Formula & Space group & Case & Method & Remark & Surface formation energy [J/m2] \\
\hline
SrRhAs(11-20) surface & P6$_{3}$/mmc & thickness t = 8.3 Å & HSE06 hybrid DFT & doubtful: it includes the strain energy of another functional's geometry & 0.8 \\
CaMg$_{3}$(10-11) surface & P6$_{3}$/mmc & thickness t = 3.9 Å & r2SCAN meta-GGA & - & 0.7 \\
Ag$_{2}$GeO$_{3}$ (silver metagermanate) & Cmc2$_{1}$ & (100) face, thickness t = 9.7 Å & r2SCAN meta-GGA & - & 0.3 \\
Ba6CaMg & I4/mmm & (100) surface, 15.9 Å film & DFT-LDA & doubtful: it includes the strain energy of another functional's geometry & 0.6 \\
perovskite GdVO$_{3}$(001) surface & - & thickness t = 7.9 Å & r2SCAN+SOC & not the ground state; doubtful: it includes the strain energy of another functional's geometry & 1.5 \\
ordered Hf$_{0.5}$Ti$_{1.5}$Mn(101) surface & P4/mmm & thickness t = 11.4 Å & MACE-MPA-0 (machine-learned potential) & - & 2.0 \\
K2NiF4-type Ca2SiO4 & I4/mmm & (100) surface, 8.9 Å film & HSE06 hybrid DFT & - & 1.3 \\
Ti$_{3}$MoNi$_{2}$(110) surface & P4/mmm & thickness t = 4.4 Å & DFT (PBEsol) & - & 2.1 \\
La2AgCu & Pmn21 & (010) surface, 22.4 Å film & HSE06 hybrid DFT & doubtful: it includes the strain energy of another functional's geometry & 0.9 \\
CaBiO$_{2}$I(110) surface & Cmcm & thickness t = 20.9 Å & DFT (PBEsol) & - & 0.7 \\
IrIn$_{3}$(100) surface & Pnma & thickness t = 11.2 Å & DFT (PBEsol) & - & 1.2 \\
HfZrN(11-20) surface & P3m1 & thickness t = 8.1 Å & r2SCAN+SOC & doubtful: it includes the strain energy of another functional's geometry & 2.2 \\
TaNiGa & P-6m2 & (11-20) surface, 6.2 Å film & PET-OMat-S (machine-learned potential) & - & 2.0 \\
Sr$_{4}$RhAg$_{2}$(110) surface & C2/m & thickness t = 4.4 Å & SOGGA & doubtful: it includes the strain energy of another functional's geometry & 0.7 \\
Ta3Mo & Pmma & (100) surface, 9.2 Å film & DFT (PBEsol) & - & 2.7 \\
MgRuCoSi(110) surface & F-43m & thickness t = 12.3 Å & BEEF-vdW & doubtful: it includes the strain energy of another functional's geometry & 1.7 \\
BaLa$_{2}$SnO$_{6}$(001) surface & P2$_{1}$/c & thickness t = 4.4 Å & DFT (PBEsol) & - & 1.3 \\
CsTlO$_{2}$(11-20) surface & R-3m & thickness t = 7.1 Å & r2SCAN meta-GGA & - & 0.3 \\
Zr$_{4}$Al(110) surface & I4/m & thickness t = 5.0 Å & r2SCAN meta-GGA & - & 2.0 \\
Pt$_{5}$PdCu$_{6}$(001) surface & P2/m & thickness t = 19.5 Å & DFT-LDA & doubtful: it includes the strain energy of another functional's geometry & 2.1 \\
V$_{2}$GaC MAX phase(10-10) surface & - & thickness t = 10.0 Å & HISS & doubtful: it includes the strain energy of another functional's geometry & 3.3 \\
Ti$_{4}$SnPN$_{2}$(11-20) surface & P-6m2 & thickness t = 6.2 Å & rev-vdW-DF2 & doubtful: it includes the strain energy of another functional's geometry & 2.0 \\
Pt$_{6}$Zn$_{8}$Al(0001) surface & R-3 & thickness t = 10.3 Å & optPBE-vdW & doubtful: it includes the strain energy of another functional's geometry & 1.2 \\
ZrFe$_{4}$Si$_{2}$(001) surface & P4$_{2}$/mnm & thickness t = 7.3 Å & PET-OMat-S (machine-learned potential) & - & 2.5 \\